Computed values

Y on Ni's site in amorphous Ni50Zr50, mean over sites
functional: r2SCAN meta-GGA
remark: a learned potential made the glass
net Bader charge of Y: 1.08 e
Bader atomic volume of Y: 16.9 Å^3
magnetic moment per Y atom: 0 μB
nearest-neighbor distance of Y: 2.71 Å

interstitial Y atom in organosilicate glass (SiCOH) with 25% CH₂ bridges, charge +1, mean over cells
functional: r2SCAN meta-GGA
remark: the glass is a bond-switching model
QTAIM charge of Y at the start of migration: 2.16 e
net spin moment at the initial site of the migration path: 0.0 μB
Y nearest-neighbor distance before migration: 1.98 Å
initial-state strain energy of the glass matrix for migration: 6.45 eV

HZO (Pc, no. 7), complex formed by an Y-on-Hf substitution and a Ti-on-Hf substitution, polar orthorhombic phase, Hf and Zr in alternate (001) planes, charge -1, atom: Y with 7 O at 2.15 to 2.36 Å, part of the defect
functional: r2SCAN meta-GGA
ground-state q_Bader(Y): 2.24 e

Ru₂Al₃ (I4/mmm, no. 139), vacancy-mediated migration of Y, on Al's site, paired with a vacancy of Al
functional: r2SCAN meta-GGA
net atomic charge of Y from Bader analysis, lowest-energy state: 1.42 e
magnetic moment of Y in the lowest-energy state: 0 μB
defect relaxation volume in the ground state: 5.4 Å^3
d_min(Y-Ru) in the lowest-energy configuration: 2.63 Å
d_min(Y-Al) in the lowest-energy configuration: 2.76 Å

trinickel silicide (Pm-3m, no. 221), vacancy-mediated migration of Y, on Ni's site, paired with a vacancy of Ni
functional: r2SCAN meta-GGA
net atomic charge of Y from Bader analysis, lowest-energy state: 1.56 e
magnetic moment of Y in the lowest-energy state: 0 μB
defect relaxation volume in the ground state: 12.9 Å^3
d_min(Y-Ni) in the lowest-energy configuration: 2.45 Å
d_min(Y-Si) in the lowest-energy configuration: 2.62 Å